Calculated properties

According to BEEF-vdW, Ba3Pd3GaSi2Ge6 (Fmm2) (remark: doubtful: it includes the strain energy of another functional's geometry) has an enthalpy of formation of -0.5 eV per atom.
At the PBEsol level, Y2Sc2CdIn11 (Cm) (close dopant pair) (remark: doubtful: the reference from which the result counts may be unsound) shows a binding energy E_b of the defect pair (negative for attraction) of -0.093 eV.
According to LDA, a neutral indium monovacancy (site 1 of 5) in In5AlAs3Sb3 (Pm) (24-atom supercell, referenced to the pure elements) (remark: doubtful: it includes the strain energy of another functional's geometry) has a defect formation energy of 2.8 eV.
At the r²SCAN+rVV10 level, a gallium-on-boron substitution (next to 3 P and 1 Sb) in B3P2Sb (Imm2) (1 in every 27 substituted) shows an energy of substitution of 1.1 eV.
At the HSE06 level, La2LuNbO7 (Ama2) shows a cell volume per atom of 14 Å³ per atom.
According to r2SCAN, the (11-20) surface of BaTiH4 (R-3m) (5.2 Å film) has a surface energy per unit area of 0.1 J/m2.
According to r²SCAN+SOC, La2PtSe (R-3m) has a density of states within about 0.4 eV of the Fermi energy of 0.653 states/eV per atom.
At the HSE06 level, the (110) surface of VIr2Zn (P4/mmm) (5.9 Å thick) shows a calculated band-gap energy of 0.0 eV.